Simulation summary

gaseous Nb(SH)2, name: bis(sulfanyl)niobium by binary-encounter-Bethe (BEB) theory on G0W0 levels//ωB97X-D3(BJ) (remark: not checked against measurements) -> total electron-impact ionization cross section at 8 eV 0.0238 Å², total electron-impact ionization cross section at 10 eV 0.690 Å², total electron-impact ionization cross section at 12 eV 2.24 Å², total electron-impact ionization cross section at 15 eV 4.83 Å², total electron-impact ionization cross section at 20 eV 8.43 Å², total electron-impact ionization cross section at 30 eV 12.5 Å²